First-principles data

With DFT (r2SCAN), we obtain for UNi4Cu in F-43m a volume of 13 Å³/atom.
With r2SCAN+rVV10, we obtain for YRuGa3 in Pm-3m a volume of 17 Å³/atom.
Calculations on Sr2CaF6 in P-3m1 with r2SCAN+rVV10 yield a volume of 15 Å³/atom.
With hybrid DFT (HSE06), we obtain for Al27Sb26N in P1 a volume of 28 Å³/atom.